First-principles data

a-In-Ga-O (cation ratio In:Ga = 1:2), O atom (bonded to 3 Ga at 1.86 to 1.97 Å), pristine, quenched model 8 by HSE06 on r²SCAN geometries (remark: such values missed their lab check; a learned potential made the glass) -> C_Q(¹⁷O) 5.78 MHz
reaction IrCp(CO)2(g) + 15/7 AlH(CH3)2(g) → IrAl(s) + 8/7 AlCp(g) + 2 CO(g) + 25/7 CH4(g) by CCSD(T) with measured sublimation enthalpies and rev-vdW-DF2's formation energy of the solid -> reaction enthalpy at 298 K -2.74 eV
aqueous Sn(OH)3-OSn(OH)3 + H3PO4 reaction (Sn–O cleavage, SnO2 cluster model), microsolvated by 6 extra waters, 1 mol/L etchant, metal binds the entering ligand first by ωB97M-V/C-PCM//B3LYP-D4 (remark: this method missed its lab check; the metal has fewer neighbors than in many solids, so may react far more easily than its film; the metal may hold too few waters; ωB97M-V's barriers on metals are below measured ones; forms with a further bridge, which can be much lower, were left out) -> ΔG‡ at 25 °C (maximum rise in G from the reactants or any prior minimum) 60.8 kJ mol⁻¹, log10 of the pseudo-first-order Eyring rate constant per bond in s⁻¹ at 25 °C and 1 mol/L etchant 2.1
rutile germanium oxide, iron substitutional on germanium, net magnetization 3 μB (q = +1), 2 μB (q = 0) by DFT (r2SCAN) (remark: one charge would lose its carrier to a band; from an extrapolated curve; such values missed their lab check) -> energy released on relaxing charge state +1 from the equilibrium geometry of charge state 0 to its own 0.58 eV, Huang–Rhys S of the final charge state +1 after a vertical transition at the geometry of charge state 0 8.7
zirconium oxide (Pca21), iron in an interstitial position by DFT (r2SCAN) (remark: a lower state may be missing) -> number of unpaired electrons per defect of charge +5 3, number of unpaired electrons per defect of charge +4 2, number of unpaired electrons per defect of charge +3 1, number of unpaired electrons per defect of charge +1 3, number of unpaired electrons per defect of charge -1 1, number of unpaired electrons per defect of charge -2 0.0
gas-phase dissociative ionization e⁻ + Co(CO)(NO)(PMe3) → Co(NO)(PMe3)⁺ + CO + 2 e⁻ by ωB97M-V//ωB97X-D3(BJ) (remark: not checked against measurements; spin-contaminated; a ground state's spin is unsure) -> 0 K thermochemical threshold energy 7.17 eV
Cl at an interstitial site in amorphous InGaZnO4 formed by cooling at 3 K/ps, site where it relaxes to chloride at q = -1, with a Cl–Ga bond of 2.41 Å and a Cl–Zn bond of 2.42 Å, Fermi level at the CBM, referenced to ½Cl2 by HISS (remark: a learned potential made the glass; not checked against measurements; one site in one model; includes a lasting rearrangement of the glass) -> E_form, charge state -1 -1.38 eV
a bilayer of WSiGeN4 (N-Si-N-W-N-Ge-N from the bottom) with its upper layer shifted 5/12 of the cell's long diagonal from AbBcBbA AcCbCcA stacking, sites lettered from the bottom, anions in capitals, AbBcBbA BaAcAaB is at 1/3 by r²SCAN+rVV10 (remark: not checked against measurements) -> stacking energy relative to AbBcBbA BaAcAaB 16.15 meV per unit cell, vertical distance between the nearest atomic planes of adjacent layers 2.907 Å, potential step ΔV (upper minus lower vacuum) -1047.2 mV